First-principles data

Task: estimate the HSE06 result for interstitial H near the interface of Al2O3 on cation-terminated In0.5Ga0.5As(001) (4.3 Å into the In0.5Ga0.5As from interface 1, the upper cation-terminated (001) face of In0.5Ga0.5As against Al2O3, bonded to 1 As at charge +1, bonded to 1 Ga at charge -1) (remark: one site in one model; this method missed its lab check).
Answer: isotropic As-75 hyperfine coupling constant of the atom with the largest spin density, charge state 0 407.0 MHz